DFT results

Task: estimate the PBE0-D3(BJ)/SMD//B3LYP-D4 result for the aqueous cleavage of the Ge-O bond of Ge(OH)3-OSi(OH)3 (a cluster model of SiGe's oxide) by HF with H3O⁺ (3 further explicit waters, etchant at 1 mol/L, its parts already together, associative path) (remark: this method missed its lab check).
Answer: Gibbs energy of activation at 25 °C taken as the largest increase from the reactants or any preceding minimum 32.0 kJ mol⁻¹ and log10 of the pseudo-first-order Eyring rate constant per bond in s⁻¹ at 25 °C and 1 mol/L preassociated etchant 7.2

Task: estimate the LC-ωPBE-D3(BJ)/SMD//B3LYP-D4 result for Si-Ge bond breaking by HF(aq) plus H$_3$O⁺(aq) in SiGe modeled as a SiH$_2$(GeH$_3$)-GeH$_3$ cluster (3 extra explicit H2O, [preassociated etchant] = 1 M, direct route, no adduct) (remark: this method missed its lab check; ωB97M-V's barriers for Ge and SiGe are far above those from measured etch rates).
Answer: Gibbs energy of activation at 25 °C taken as the largest increase from the reactants or any preceding minimum 140.3 kJ mol⁻¹ and log10 of the pseudo-first-order Eyring rate constant per bond in s⁻¹ at 25 °C and 1 mol/L preassociated etchant -11.8

Q: What does ωB97M-V/SMD//B3LYP-D4 give for In–As oxidation by Br$_2$(aq) in InAs modeled as the In(OH)$_2$(H$_2$O)-AsH$_2$ cluster (3 extra explicit H2O, [etchant] = 1 M, multistep oxidation, not the lowest path found) (remark: this method missed its lab check; rough, as a constrained structure stands in for a saddle; the metal has fewer neighbors than in many solids, so may react far more easily than its film; the metal may hold too few waters; ωB97M-V's barriers on metals are below measured ones)?
A: The Gibbs energy of activation at 25 °C taken as the largest increase from the reactants or any preceding minimum is 23.3 kJ mol⁻¹.

Q: What does ωB97M-V/SMD//B3LYP-D4 give for the oxidation of the Si-Si bond in the silicon cluster model Si(SiH$_3$)(OH)$_2$-SiH$_3$ by aqueous H$_2$O$_2$/HF (1 mol dm⁻³ preassociated etchant, 3 further water molecules treated explicitly, oxidation in more than one elementary step) (remark: this method missed its lab check)?
A: The Gibbs energy of activation at 25 °C taken as the largest increase from the reactants or any preceding minimum is 89.4 kJ mol⁻¹ and the log10 of the pseudo-first-order Eyring rate constant per bond in s⁻¹ at 25 °C and 1 mol/L preassociated etchant is -2.9.

Task: estimate the ωB97M-V/C-PCM//B3LYP-D4 result for the aqueous cleavage of the Ga-O bond of [Ga(H2O)5-OH2]³⁺ by water (water exchange in pure water, 3 additional explicit water molecules) (remark: this method missed its lab check; continuum solvation is poor at so high a charge; ωB97M-V's barriers on metals are below measured ones).
Answer: Gibbs energy of activation at 25 °C taken as the largest increase from the reactants or any preceding minimum 67.1 kJ mol⁻¹ and log₁₀(k$_{TST}$/s⁻¹) per bond (pure H₂O, 25 °C) 1.0

Task: estimate the r²SCAN-D4/SMD//B3LYP-D4 result for the aqueous cleavage of the Ti-N bond of Ti(OOH)(OH)2-NHTi(OH)3 (a cluster model of titanium nitride in peroxide) by F⁻ (with 3 extra explicit water molecules and 1 M etchant, route where the new group first attaches to the metal) (remark: this method missed its lab check; the metal has fewer neighbors than in many solids, so may react far more easily than its film; the metal may hold too few waters; ωB97M-V's barriers on metals are below measured ones; forms with a further bridge, which can be much lower, were left out).
Answer: Gibbs energy of activation at 25 °C taken as the largest increase from the reactants or any preceding minimum 27.8 kJ mol⁻¹ and log10 k (Eyring, per bond, k in s⁻¹, 25 °C, 1 M etchant) 7.9

Q: What does LC-ωPBE-D3(BJ)/SMD//B3LYP-D4 give for Si–Ge oxidation by H$_2$O$_2$(aq) in SiGe modeled as the Si(SiH$_3$)$_2$(OH)-GeH$_3$ cluster (3 extra explicit H2O, [etchant] = 1 M, multistep oxidation pathway) (remark: this method missed its lab check; ωB97M-V's barriers for Ge and SiGe are far above those from measured etch rates)?
A: The Gibbs energy of activation at 25 °C taken as the largest increase from the reactants or any preceding minimum is 109.9 kJ mol⁻¹ and the log10 k (Eyring, per bond, k in s⁻¹, 25 °C, 1 M etchant) is -6.5.

Task: estimate the r²SCAN-D4/SMD//B3LYP-D4 result for Si-H bond cleavage in SiH(GeH$_3$)$_2$-H (SiGe cluster model) by aqueous HF$_2$⁻ (microsolvated by 3 extra waters, 1 mol/L etchant, associative route) (remark: this method missed its lab check).
Answer: Gibbs energy of activation at 25 °C taken as the largest increase from the reactants or any preceding minimum 69.5 kJ mol⁻¹ and log10 k (Eyring, per bond, k in s⁻¹, 25 °C, 1 M etchant) 0.6

Task: estimate the LC-ωPBE-D3(BJ)/SMD//B3LYP-D4 result for the aqueous cleavage of the Ti-N bond of Ti(OOH)(OH)2-NHTi(OH)3 (a cluster model of titanium nitride in peroxide) by HF with H3O⁺ (with 3 extra explicit solvent waters and 1 molar etchant (already assembled), an alternative to the lowest-lying pathway found, new ligand first attaches to the metal center) (remark: this method missed its lab check; rough, as a constrained structure stands in for a saddle; the metal has fewer neighbors than in many solids, so may react far more easily than its film; the metal may hold too few waters; ωB97M-V's barriers on metals are below measured ones; forms with a further bridge, which can be much lower, were left out).
Answer: Gibbs energy of activation at 25 °C taken as the largest increase from the reactants or any preceding minimum 29.4 kJ mol⁻¹

Task: estimate the LC-ωPBE-D3(BJ)/SMD//B3LYP-D4 result for OH⁻ attack on a Ge(OH)$_3$-OGe(OH)$_3$ cluster representing GeO$_2$ with Ge–O bond rupture in aqueous medium (microsolvated by 3 extra waters, 1 mol/L etchant, associative route) (remark: this method missed its lab check).
Answer: Gibbs energy of activation at 25 °C taken as the largest increase from the reactants or any preceding minimum 42.0 kJ mol⁻¹ and log10 k (Eyring, per bond, k in s⁻¹, 25 °C, 1 M etchant) 5.4

Task: estimate the LC-ωPBE-D3(BJ)/SMD//B3LYP-D4 result for hydrolytic cleavage of the silicon–nitrogen bond of the SiCN model compound Si(NH$_2$)$_3$-N(CH$_3$)SiH$_3$ by H2O in an aqueous medium (associative pathway in pure water, 3 extra explicit H2O) (remark: this method missed its lab check; probably overstates the barrier, as another protonated group would leave first; ωB97M-V's Si-N barriers are far below those from measured etch rates).
Answer: free energy of activation ΔG$_{act}$ (25 °C, max. rise from reactants or any prior minimum, even off-path) 97.1 kJ mol⁻¹ and log₁₀(k$_{TST}$/s⁻¹) per bond (pure H₂O, 25 °C) -4.2

Q: What does DLPNO-CCSD(T)/CBS//B3LYP-D4 plus ωB97M-V/SMD solvation give for HF$_2$⁻ attack on a Si(OH)$_2$F-OSiH$_3$ cluster representing SiO$_2$ with Si–O bond rupture in aqueous medium (microsolvated by 3 extra waters, 1 mol/L etchant, associative route) (remark: this method missed its lab check)?
A: The Gibbs energy of activation at 25 °C taken as the largest increase from the reactants or any preceding minimum is 41.4 kJ mol⁻¹ and the log10 k (Eyring, per bond, k in s⁻¹, 25 °C, 1 M etchant) is 5.5.

Task: estimate the PBE0-D3(BJ)/SMD//B3LYP-D4 result for the aqueous cleavage of the Ga-Sb bond of Ga(OH)2(H2O)-SbH2 (a cluster model of GaSb) by HCl (3 further explicit waters, etchant at 1 mol/L, its parts already together, a path on which the metal first binds the new group) (remark: this method missed its lab check; the metal has fewer neighbors than in many solids, so may react far more easily than its film; the metal may hold too few waters; ωB97M-V's barriers on metals are below measured ones).
Answer: Gibbs energy of activation at 25 °C taken as the largest increase from the reactants or any preceding minimum 92.9 kJ mol⁻¹ and log10 of the pseudo-first-order Eyring rate constant per bond in s⁻¹ at 25 °C and 1 mol/L preassociated etchant -3.5

Q: What does PBE0-D3(BJ)/SMD//B3LYP-D4 give for the aqueous cleavage of the Si-O bond of Si(OH)-O at a corner of the prism Si6O9, on the edge between its two triangles, whose other corners bear H (a cluster model of SiO2) by F⁻ (microsolvated by 3 extra waters, 1 mol/L etchant, associative route) (remark: this method missed its lab check)?
A: The Gibbs energy of activation at 25 °C taken as the largest increase from the reactants or any preceding minimum is 63.4 kJ mol⁻¹ and the log10 k (Eyring, per bond, k in s⁻¹, 25 °C, 1 M etchant) is 1.7.

Q: What does ωB97M-V/SMD//B3LYP-D4 give for H$_2$F$_3$⁻ attack on a Si(OSiH$_3$)$_3$-OH cluster representing SiO$_2$ with Si–O bond rupture in aqueous medium (microsolvated by 3 extra waters, 1 mol/L etchant, associative route) (remark: this method missed its lab check)?
A: The Gibbs energy of activation at 25 °C taken as the largest increase from the reactants or any preceding minimum is 48.4 kJ mol⁻¹, the log10 k (Eyring, per bond, k in s⁻¹, 25 °C, 1 M etchant) is 4.3 and the log_10 of the second-order transition-state theory rate constant per bond in M⁻¹ s⁻¹ (25 °C, dilute limit) is 4.3.

Task: estimate the DLPNO-CCSD(T)/CBS//B3LYP-D4 plus ωB97M-V/SMD solvation result for rupture of the silicon–oxygen bond of the low-k organosilicate model compound Si(CH$_3$)$_3$-OSiH$_3$ by the HF$_2$⁻ anion in an aqueous medium (plus 3 explicit H2O, etchant conc. 1 M, proceeding directly with no adduct on a path other than the lowest found) (remark: this method missed its lab check).
Answer: Gibbs energy of activation at 25 °C taken as the largest increase from the reactants or any preceding minimum 92.1 kJ mol⁻¹

Q: What does ωB97M-V/SMD//B3LYP-D4 give for the Si-N cleavage reaction in silicon nitride wet etching by aqueous OH⁻ (model cluster SiF3-NHSi(OH)3) (1 M etchant, 3 more waters treated explicitly, associative channel) (remark: this method missed its lab check; ωB97M-V's Si-N barriers are far below those from measured etch rates)?
A: The Gibbs energy of activation at 25 °C taken as the largest increase from the reactants or any preceding minimum is 65.8 kJ mol⁻¹ and the log10 k (Eyring, per bond, k in s⁻¹, 25 °C, 1 M etchant) is 1.3.

Task: estimate the PBE0-D3(BJ)/SMD//B3LYP-D4 result for Si-H bond cleavage in Si(GeH$_3$)$_2$(OH)-H (SiGe cluster model) by aqueous OH⁻ (microsolvated by 3 extra waters, 1 mol/L etchant, associative route) (remark: this method missed its lab check).
Answer: Gibbs energy of activation at 25 °C taken as the largest increase from the reactants or any preceding minimum 62.9 kJ mol⁻¹ and log10 k (Eyring, per bond, k in s⁻¹, 25 °C, 1 M etchant) 1.8

Q: What does LC-ωPBE-D3(BJ)/SMD//B3LYP-D4 give for Si–O bond cleavage in SiH$_2$(OSiH$_3$)–OSiH$_3$ (hydrogen silsesquioxane cluster model) by F⁻ in aqueous solution (microsolvated by 3 extra waters, 1 mol/L etchant, associative route) (remark: this method missed its lab check; rough, as its top isn't a saddle)?
A: The Gibbs energy of activation at 25 °C taken as the largest increase from the reactants or any preceding minimum is 119.3 kJ mol⁻¹ and the log10 k (Eyring, per bond, k in s⁻¹, 25 °C, 1 M etchant) is -8.1.

Task: estimate the ωB97M-V/SMD//B3LYP-D4 result for the aqueous cleavage of the Si-O bond of SiF-O at a corner of the cage Si4O6, whose other corners bear H (a cluster model of SiO2) by HF2⁻ (extra explicit H2O: 3, etchant: 1 M, path: second alternative to the lowest found, mechanism: associative) (remark: this method missed its lab check).
Answer: Gibbs energy of activation at 25 °C taken as the largest increase from the reactants or any preceding minimum 33.2 kJ mol⁻¹

Q: What does LC-ωPBE-D3(BJ)/SMD//B3LYP-D4 give for the cleavage of the Ti–O bond by aqueous F⁻ in the Ti(OH)$_3$-OTi(OH)$_3$ cluster model of TiO$_2$ (explicit solvation by 3 extra H2O, etchant conc. 1 M, alternate mechanism to the lowest found, via initial addition of the new ligand to the metal) (remark: this method missed its lab check; the metal has fewer neighbors than in many solids, so may react far more easily than its film; the metal may hold too few waters; ωB97M-V's barriers on metals are below measured ones; forms with a further bridge, which can be much lower, were left out)?
A: The Gibbs energy of activation at 25 °C taken as the largest increase from the reactants or any preceding minimum is 42.4 kJ mol⁻¹.

Q: What does ωB97M-V/SMD//B3LYP-D4 give for the aqueous cleavage of the Si-N bond of Si(OH)2-NH in the ring Si(OH)2NH(SiH2NH)2 (a cluster model of silicon nitride) by water (helped by H3PO4) (3 further explicit waters, etchant at 1 mol/L, associative path) (remark: this method missed its lab check; ωB97M-V's Si-N barriers are far below those from measured etch rates)?
A: The Gibbs energy of activation at 25 °C taken as the largest increase from the reactants or any preceding minimum is 40.1 kJ mol⁻¹, the log10 k (Eyring, per bond, k in s⁻¹, 25 °C, 1 M etchant) is 5.8 and the log_10 of the second-order transition-state theory rate constant per bond in M⁻¹ s⁻¹ (25 °C, dilute limit) is 5.8.

Task: estimate the PBE0-D3(BJ)/SMD//B3LYP-D4 result for Si–H bond cleavage in the silicon cluster model Si(SiH$_3$)F$_2$-H by HF$_2$⁻ in aqueous solution (microsolvated by 3 extra waters, 1 mol/L etchant, associative route) (remark: this method missed its lab check).
Answer: Gibbs energy of activation at 25 °C taken as the largest increase from the reactants or any preceding minimum 33.7 kJ mol⁻¹ and log10 k (Eyring, per bond, k in s⁻¹, 25 °C, 1 M etchant) 6.9

Q: What does DLPNO-CCSD(T)/CBS//B3LYP-D4 plus ωB97M-V/SMD solvation give for hydrolysis of the Si–N bond in the silicon nitride cluster model Si(NH$_2$)F$_2$-NHSiH$_3$ by water in aqueous solution (associative pathway in pure water, 3 extra explicit H2O) (remark: this method missed its lab check; probably overstates the barrier, as another protonated group would leave first; another path, with a much lower barrier, may be taken instead; ωB97M-V's Si-N barriers are far below those from measured etch rates)?
A: The Gibbs energy of activation at 25 °C taken as the largest increase from the reactants or any preceding minimum is 70.2 kJ mol⁻¹ and the log₁₀(k$_{TST}$/s⁻¹) per bond (pure H₂O, 25 °C) is 0.5.